DFT results

When WSTe (space group P-6m2) (P3m1 configuration, 30% heteroatomic pairs) is calculated with PBE+D3(BJ), the density is 9.261 g/cc and the nearest-neighbor distance averaged over all atoms is 2.572 Å.